DFT results

Formula	Space group	System	Functional	Remark	Result	experiment
SbGaSeTe2	R3m	-	vdW-DF-C09	-	density of states within about 0.2 eV of the Fermi level 0.175 states/eV per atom; elastic constant C11 68.34 GPa; elastic constant C12 49.69 GPa; elastic constant C13 33.21 GPa; elastic constant C33 56.36 GPa; elastic constant C44 2.43 GPa	-
NbFeIrNi	Pmmm	under biaxial strain of -4.5% in the (001) plane	PBEsol+SOC	-	density of states within about 0.2 eV of the Fermi level 0.815 states/eV per atom; largest spin moment on one atom 1.152 μB; largest orbital moment on one atom, in size 0.057 μB	-
Mn3Si	Pm-3n	under 4 GPa pressure	PBEsol	-	density of states within about 0.2 eV of the Fermi level 1.388 states/eV per atom; spin polarisation near the Fermi level 33.70 %; largest spin moment on one atom 0.505 μB	Mn3Si (DO3, Fm-3m) at ambient pressure: ordered moment = 0.19 μB (for Mn, A,C site)
LaRhZn	P-62m	-	PBEsol	-	density of states within about 0.2 eV of the Fermi level 0.500 states/eV per atom	-
Mg5Y3	I4/mmm	at the lattice parameters of Mg5Sc3	r2SCAN	-	density of states within about 0.2 eV of the Fermi level 0.659 states/eV per atom	-
Rh2CuAl4	I4/mmm	-	HSE06	-	density of states within about 0.2 eV of the Fermi level 0.291 states/eV per atom	-
Au3POSe3	Cm	-	r2SCAN	-	density of states within about 0.2 eV of the Fermi level 0.079 states/eV per atom	-
BaCo3Cu2	P6/mmm	-	PBEsol+SOC	-	density of states within about 0.2 eV of the Fermi level 1.007 states/eV per atom; largest spin moment on one atom 1.532 μB; largest orbital moment on one atom, in size 0.121 μB	-
MoNi2Ga	P4/mmm	-	MS2	-	density of states within about 0.2 eV of the Fermi level 0.780 states/eV per atom; mean Fermi velocity 3.898 10⁵ m/s	-
In2AlAsSb2	F222	+1% uniaxial strain along [001]	BEEF-vdW	-	density of states within about 0.2 eV of the Fermi level 0.408 states/eV per atom	-
Nb2MoTe6	C2/m	-	r2SCAN+D3(BJ)	doubtful	density of states within about 0.2 eV of the Fermi level 0.302 states/eV per atom	-
B20 CrGe	P213	-3% biaxial strain in the (001) plane	rSCAN	-	density of states within about 0.2 eV of the Fermi level 0.655 states/eV per atom; spin polarisation near the Fermi level 0.61 %; largest spin moment on one atom 1.910 μB	-